Formula & Symmetry & Theory & Net magnetic moment [μB per atom] \\
\hline
orthorhombic Sb2Se3 & Pnma & r2SCAN+rVV10 & 0.00 \\